Simulation summary

r2SCAN+rVV10 predicts that the etch step (*O)2SiF2 + HF(g) + H2O(g) → (*O)SiF3 + *OH + H2O(g) (HF breaking the Si-O back bond, with H2O as the proton's relay; once the site has reacted with 1 HF) on amorphous SiO2 with 1.4 free OH per nm² (at the Si that starts bonded to F at 1.58, F at 1.58, O at 1.59 and O at 1.60 Å, whose 1.60 Å bond breaks, 1.45 nm² cell) (remark: one patch of a glass that a learned potential made; one site of one small amorphous model; the saddle covers only a later part of the step; the saddle may be that of another motion; the surface is metastable, as it has a lower form) has a barrier ZPE correction (referenced to the adsorbed initial state) of -0.01 eV and a zero-point vibrational energy (ZPVE) contribution to the transition state energy relative to isolated reactants of 0.15 eV.

r2SCAN predicts that an O atom (neighbours Ga at 1.85 Å (which has 4 O), In at 2.13 Å (6 O), In at 2.21 Å (4 O); 4.09 Å from the defect) at interstitial H (charge 0; as a hydroxyl; nearest metals Ga at 2.4 Å, Zn at 2.6 Å, In at 2.7 Å, Ga at 3.2 Å and Zn at 3.2 Å) in InGaZnO4 (amorphous, low density, 4.75 g/cm³) (remark: a learned potential made the glass; it may ionize in a larger cell) has a spin-up minus spin-down s-electron count in the atomic PAW sphere of 0.006 electrons and a np↑ − np↓ within the atomic PAW sphere of 0.032 electrons.